Calculated properties

With HSE06, we obtain for Sr2CaMgSn2 in P21/m a net magnetization of 0.00 μB per atom. With r²SCANh, we obtain for LiCd2GaS4 in I-4 a net magnetization of 0.00 μB per atom. With r2SCAN, we obtain for EuRh2Ge2 in I4/mmm a net magnetization of 1.40 μB per atom. With r²SCAN+rVV10, we obtain for EuCl2 in P-62m a net magnetization of 2.33 μB per atom. Calculations on RbSnICl2 in Pnma with r²SCAN+rVV10 yield a net magnetization of 0.00 μB per atom. With r²SCAN+U, we obtain for CsCrF4 in Cmcm a net magnetization of 0.50 μB per atom. With r2SCAN, we obtain for LuGaN2 in P3m1 a net magnetization of 0.00 μB per atom. With r²SCAN+D4, we obtain for CuBrCl in Cmc21 a net magnetization of 0.00 μB per atom. With r2SCAN, we obtain for Co4BP in P-6 a net magnetization of 0.69 μB per atom. Calculations on BaAgP in P63/mmc with HSE06 yield a net magnetization of 0.00 μB per atom. With r2SCAN, we obtain for Li2FeVO4 in Cm a net magnetization of 0.00 μB per atom. Calculations on Ta6Zn7 in R-3m with r2SCAN yield a net magnetization of 0.00 μB per atom. Calculations on LuFeF6 in Fm-3m with r²SCAN+U (remark: the magnetic order is undecided) yield a net magnetization of 0.00 μB per atom. With r²SCAN+rVV10, we obtain for rubidium tetrahydroborate in Fm-3m a net magnetization of 0.00 μB per atom. Calculations on LiMgAlH6 in P42nm with r2SCAN yield a net magnetization of 0.00 μB per atom. With r2SCAN, we obtain for rhenium tetrafluoride in I4/mmm a net magnetization of 0.00 μB per atom. With r2SCAN, we obtain for NaMgAgC4 in R3m a net magnetization of 0.00 μB per atom. Calculations on tin(II) chloride phosphate in Ama2 with r²SCAN+rVV10 yield a net magnetization of 0.00 μB per atom. With r²SCAN+rVV10, we obtain for ZnMn4S5 in I-4m2 a net magnetization of 0.00 μB per atom. With r²SCAN+U, we obtain for Rb2FeI3Br in P2 (remark: the magnetic order is undecided) a net magnetization of 0.57 μB per atom. Calculations on Ti2MnGa in P4/mmm with r2SCAN yield a net magnetization of 0.00 μB per atom. With r2SCAN, we obtain for ScMgAlC2 in P3m1 a net magnetization of 0.00 μB per atom. With r²SCAN+rVV10, we obtain for RbTlS in F-43m a net magnetization of 0.00 μB per atom. With r2SCAN, we obtain for Mn2Rh4PtAlB2 in P2/m a net magnetization of 0.00 μB per atom. Calculations on cesium hexachlorocerate(IV) in P-3m1 with r²SCAN+rVV10 yield a net magnetization of 0.00 μB per atom. Calculations on BiIrS3 in Pnma with r²SCAN+D4 yield a net magnetization of 0.00 μB per atom. Calculations on Fe3SbAs2O12 in P21/c with r²SCAN+U yield a net magnetization of 0.00 μB per atom. With r2SCAN, we obtain for FeCo2Ir5 in I4/mmm a net magnetization of 0.00 μB per atom. Calculations on ScNiAs in F-43m with PBE yield a net magnetization of 0.00 μB per atom. Calculations on FeSb2O3F2 in Cmcm with r²SCAN+U (remark: the magnetic order is undecided) yield a net magnetization of 0.50 μB per atom. With r2SCAN, we obtain for Eu2CrO4 in I4/mmm a net magnetization of 0.00 μB per atom. With HSE06, we obtain for NaLaTiReO6 in P21 a net magnetization of 0.00 μB per atom.